First-principles data

Calculations on an O atom (neighbours Ga at 1.82 Å (which has 4 O), In at 2.14 Å (6 O), In at 2.22 Å (5 O), In at 2.62 Å (5 O); 2.41 Å from the defect) at an O vacancy holding one H (charge +1; as H on metal; the missing O was bonded to 2 In and 1 Ga; nearest metals Ga at 1.8 Å, In at 2.0 Å, In at 2.4 Å, Zn at 3.2 Å and Zn at 3.3 Å) in InGaZnO4 (amorphous, quench rate = 3 K/ps) with DFT (r2SCAN) (remark: not checked against measurements; a learned potential made the glass; without the cell's charged background, about 0.2 eV higher per unit of positive charge; with the core hole its sign may differ) yield an initial-state oxygen 1s core-electron binding energy minus its mean value in the film without defects of 0.52 eV and an initial-state chemical shift of the O 1s XPS binding energy from the same atom's defect-free value of 0.62 eV. With RPBE on rescaled r2SCAN geometries, we obtain for a substrate-free layer, 1.71 nm thick, parallel to the (0001) plane of elemental ruthenium in No. 194 (8-atomic-layer slab, ordered H adsorption on the top side at a coverage of 7.9 × 10¹⁴ atoms/cm²) a Fermi-level DOS normalized per conductor atom of 0.981 states/(eV atom). With HSE06-D3//r2SCAN+rVV10, we obtain for CH4 on the α-cristobalite SiO2(101) facet with 4.9 Si–CH3 moieties per nm² (coverage 0.61 × 10¹⁴ cm⁻², molecular state) (remark: not checked against measurements) an energy of adsorption, negative when adsorption is favorable of -0.15 eV. Calculations on a Be substitutional in diamond cubic elemental silicon in No. 227 (net magnetization 0 μB (q = 0), 1 μB (q = -1)) with hybrid DFT (HSE06) (remark: the spin is unsure; depends on the cell's size) yield a (0/1-) defect level above the top of the valence band of 0.08 eV and a (0/1-) defect level below the bottom of the conduction band of 1.05 eV. When Si (Fd-3m) is measured, the defect level above the valence band is 0.1915 eV (single crystal, for Be, acceptor) and the defect level above the valence band is 0.42 eV (for Be, acceptor). Calculations on the reaction Mo((CH3)3CN)2* → Mo(CH3C(CH2)(CH3)N)((CH3)3CN)* + H* on Mo(111) with r2SCAN+rVV10//rev-vdW-DF2 (remark: this method puts whole depositions too far uphill) yield a reaction energy with each species adsorbed separately of -0.10 eV. Calculations on the reaction Hf(NMe2)4 → HfC8H24N4(H)* (in which the surface's O-H bond parts, with what it took from the surface in brackets; Hf(NMe2)4 = tetrakis(dimethylamido)hafnium) at a full inhibitor layer of benzenethiol (bound by PhSH + OH* → C6H5S* + H2O; 4.2 per nm²) on amorphous HfO2 with 6.7 OH/nm² (lateral cell area 1.19 nm², under 10 Pa of gas) with transition-state theory on r2SCAN+rVV10 (remark: not checked against measurements; an unconfirmed saddle; one patch of a glass that a learned potential made; other bonds change too; with estimated vibrations) yield an Arrhenius activation energy for reaction from the adsorbed state (250 °C) of 2.33 eV, a log10 A (s⁻¹), reaction from the adsorbed state, 250 °C of 9.9, a log10(k/s⁻¹) from the adsorbed state at 250 °C of -12.5 and a log10 of forward reaction events per site per second at 250 °C, disregarding the reverse reaction of -21.4.